{"formula": "isolated neutral Y–Ta atom pair", "case": "for the lowest-energy unrestricted determinant found", "xc": "scalar-relativistic r2SCAN", "net number of unpaired spins (2 Å apart)": 2, "net number of unpaired spins (2.2 Å apart)": 2}
{"formula": "isolated neutral Ar–Hf atom pair", "case": "for the lowest-energy unrestricted determinant found", "xc": "scalar-relativistic Hartree-Fock", "remark": "unlike r2SCAN's", "net number of unpaired spins (0.45 Å apart)": 2, "net number of unpaired spins (0.5 Å apart)": 2, "net number of unpaired spins (0.6 Å apart)": 2, "net number of unpaired spins (0.7 Å apart)": 2, "net number of unpaired spins (0.8 Å apart)": 2, "net number of unpaired spins (0.9 Å apart)": 2}